With r²SCAN, we obtain for monoclinic CuPt<sub>2</sub>S<sub>4</sub> (space group P2/m) (evaluated at temperature T = 300 K) a lattice thermal conductivity along the a axis of 11 W/(m·K), a lattice thermal conductivity κ<sub>l</sub> in the b direction of 11 W/(m·K) and a lattice thermal conductivity κ<sub>l</sub> in the c direction of 8.1 W/(m·K).
With r²SCAN, we obtain for orthorhombic MgZnS<sub>2</sub> (space group Pna2<sub>1</sub>) (evaluated at temperature T = 300 K) a lattice thermal conductivity κ<sub>L</sub> of 13 W/(m·K), a lattice thermal conductivity without isotope scattering of 13 W/(m·K), a polycrystalline lattice thermal conductivity (100 nm grain size) of 5.5 W/(m·K), a lattice thermal diffusivity (D<sub>lat</sub>) of 7.3 mm²/s, a constant-volume heat capacity of 1.75 MJ/(m³ K) and a C<sub>v</sub>-weighted anharmonic phonon linewidth as % of frequency of 1.0.
With r2SCAN+U, we obtain for CrMoF6 (space group R-3) (at 600 K) a lattice thermal conductivity along the a axis of 4.7 W/(m·K), a lattice thermal conductivity κ<sub>l</sub> in the b direction of 4.7 W/(m·K) and a lattice thermal conductivity κ<sub>l</sub> in the c direction of 6.8 W/(m·K).
With r²SCAN, we obtain for orthorhombic Ga<sub>2</sub>SeS<sub>2</sub> (space group Imm2) (evaluated at temperature T = 300 K) a lattice thermal conductivity along the a axis of 18 W/(m·K), a lattice thermal conductivity κ<sub>l</sub> in the b direction of 8.1 W/(m·K) and a lattice thermal conductivity κ<sub>l</sub> in the c direction of 6.2 W/(m·K).
With r²SCAN, we obtain for epsilon-Ti<sub>2</sub>N (space group P4<sub>2</sub>/mnm) (evaluated at temperature T = 600 K) (remark: metallic, and in good metals electrons carry most of the heat; by r2SCAN, their part is 32 W/(m K) at 300 K; the lattice part leaves out scattering by electrons, so may be too high) a lattice thermal conductivity κ<sub>L</sub> of 26 W/(m·K), a lattice thermal conductivity without isotope scattering of 28 W/(m·K), a polycrystalline lattice thermal conductivity (100 nm grain size) of 18 W/(m·K), a lattice thermal diffusivity (D<sub>lat</sub>) of 8.1 mm²/s, a constant-volume heat capacity of 3.14 MJ/(m³ K) and a C<sub>v</sub>-weighted anharmonic phonon linewidth as % of frequency of 0.85.
Calculations on monoclinic Sr<sub>3</sub>TeO<sub>6</sub> (space group P2<sub>1</sub>/c) (evaluated at temperature T = 300 K) with r²SCAN yield a lattice thermal conductivity κ<sub>L</sub> of 2.1 W/(m·K), a lattice thermal conductivity without isotope scattering of 2.1 W/(m·K), a polycrystalline lattice thermal conductivity (100 nm grain size) of 1.7 W/(m·K), a lattice thermal diffusivity (D<sub>lat</sub>) of 0.92 mm²/s, a constant-volume heat capacity of 2.24 MJ/(m³ K) and a C<sub>v</sub>-weighted anharmonic phonon linewidth as % of frequency of 3.2.
With r²SCAN, we obtain for YBO3 (space group P-1) (at 600 K) a lattice thermal conductivity along the a axis of 2.2 W/(m·K), a lattice thermal conductivity κ<sub>l</sub> in the b direction of 2.3 W/(m·K) and a lattice thermal conductivity κ<sub>l</sub> in the c direction of 2.1 W/(m·K).
Calculations on monoclinic Ga<sub>7</sub>BN<sub>8</sub> (space group Cm) (evaluated at temperature T = 300 K) with r²SCAN yield a lattice thermal conductivity κ<sub>L</sub> of 49 W/(m·K), a lattice thermal conductivity without isotope scattering of 52 W/(m·K), a polycrystalline lattice thermal conductivity (100 nm grain size) of 18 W/(m·K), a lattice thermal diffusivity (D<sub>lat</sub>) of 19 mm²/s, a constant-volume heat capacity of 2.64 MJ/(m³ K) and a C<sub>v</sub>-weighted anharmonic phonon linewidth as % of frequency of 0.52.
With r²SCAN, we obtain for orthorhombic MgCrO<sub>4</sub> (space group Cmcm) (evaluated at temperature T = 300 K) a lattice thermal conductivity κ<sub>L</sub> of 9.6 W/(m·K), a lattice thermal conductivity without isotope scattering of 9.7 W/(m·K), a polycrystalline lattice thermal conductivity (100 nm grain size) of 7.1 W/(m·K), a lattice thermal diffusivity (D<sub>lat</sub>) of 4.0 mm²/s, a constant-volume heat capacity of 2.43 MJ/(m³ K) and a C<sub>v</sub>-weighted anharmonic phonon linewidth as % of frequency of 1.5.
With r2SCAN+U, we obtain for orthorhombic FeBO<sub>3</sub> (space group Pnma) (evaluated at temperature T = 300 K) a lattice thermal conductivity κ<sub>L</sub> of 11 W/(m·K), a lattice thermal conductivity without isotope scattering of 11 W/(m·K), a polycrystalline lattice thermal conductivity (100 nm grain size) of 7.5 W/(m·K), a lattice thermal diffusivity (D<sub>lat</sub>) of 4.0 mm²/s, a constant-volume heat capacity of 2.80 MJ/(m³ K) and a C<sub>v</sub>-weighted anharmonic phonon linewidth as % of frequency of 1.4.
With r²SCAN, we obtain for rhombohedral Y<sub>2</sub>ScInS<sub>6</sub> (space group R3) (evaluated at temperature T = 300 K) a lattice thermal conductivity along the a axis of 2.3 W/(m·K), a lattice thermal conductivity κ<sub>l</sub> in the b direction of 2.3 W/(m·K) and a lattice thermal conductivity κ<sub>l</sub> in the c direction of 2.6 W/(m·K).
Calculations on Sr₆BiAl(BO₃)₆ (space group R3̄) (T = 300 K) with r²SCAN yield a lattice thermal conductivity κ<sub>L</sub> of 1.6 W/(m·K), a lattice thermal conductivity without isotope scattering of 1.6 W/(m·K), a polycrystalline lattice thermal conductivity (100 nm grain size) of 1.4 W/(m·K), a lattice thermal diffusivity (D<sub>lat</sub>) of 0.72 mm²/s, a constant-volume heat capacity of 2.28 MJ/(m³ K) and a C<sub>v</sub>-weighted anharmonic phonon linewidth as % of frequency of 3.3.